DFT results

Al2Fe6Ti2ScY in Pm, #6 was studied in r²SCAN, where its atomic volume equals 15.2 Å³/atom.
Ba3Ca2O5 in R-3m was studied in r²SCAN, where its atomic volume equals 18.1 Å³/atom.
Co6PdPt intermetallic in Fm-3m, #225 was studied in r²SCAN, where its atomic volume equals 12.1 Å³/atom.
Within r2SCAN+rVV10, scandium indium sulfide (ScIn5S4) in P63/mmc, #194 is found to have an atomic volume of 24.2 Å³/atom.